Computed values

Q: What does PBE give for ZrPtNiSi2 in I-4m2?
A: The E_form is -0.8 eV/atom.

Task: estimate the PBE result for NaLi2CuTiSe4 in P-42m.
Answer: lattice constant a 6.291 Å, c-axis length 5.744 Å, density ρ 3.391 g/cm³, average nearest-neighbour interatomic distance 2.512 Å, minimum first-shell distance around Li 2.624 Å and maximum first-shell Li–neighbour separation r_max 2.624 Å

Task: estimate the LAK result for FePb2TaO6 in Fm-3m (-3% uniaxial strain along [001]) (remark: not the ground state).
Answer: magnetic moment per atom 0.5 μ_B/atom

Task: estimate the PBEsol result for ordered Ge2.5Si0.5N4 in F-43m (-3% biaxial strain in the (001) plane) (remark: doubtful).
Answer: strain energy per atom 26.37 meV per atom

Task: estimate the MACE-MPA-0+D3(BJ) (machine-learned potential) result for TiPBr in P3m1 (-0.5% biaxial strain in the (0001) plane).
Answer: atomic volume 23 A^3/atom

Task: estimate the PBE result for a sheet of iron(II) telluride (on the lattice of FeSe).
Answer: vacuum work function 4.3 eV

Q: What does MACE-MPA-0+D3(BJ) (machine-learned potential) give for YAl2Cu3O6 in C2/m?
A: The softest optical mode frequency at q = 0 (negative if unstable) is 44.87 cm-1.

Q: What does r2SCAN give for Al2Cu in P-3m1 (+2% biaxial strain in the (0001) plane) (remark: without LO-TO splitting)?
A: The highest phonon wavenumber at q = 0 (without LO–TO splitting) is 349 cm-1.

Task: estimate the PBE0 result for CsCrP2Se7 in C2 (+1% uniaxial strain along [100], other dimensions held).
Answer: highest spin moment of any atom 3.159 μB

Q: What does PBE give for SnGeSi2O8 in P1?
A: The atomic volume is 16 A^3/atom.

Q: What does PBEsol give for Zr2GeSiO8 in Pmmm?
A: The density ρ is 5.221 g/cm³, the average nearest-neighbour interatomic distance is 1.924 Å, the lattice constant a is 3.024 Å, the unit cell dimension b is 6.512 Å, the c-axis length is 6.640 Å and the avg. NN distance at the Zr site (6 neighbors) is 2.045 Å.

Task: estimate the PBEsol result for B6O in R-3m.
Answer: static dielectric constant κ 6